When Mg4RhPd [No. 123] is calculated with r2SCAN meta-GGA, the electrical resistivity due to phonon scattering at room temperature in the direction of highest conductivity (r²SCAN plus any spin-orbit coupling correction) is 5.93 μΩ cm.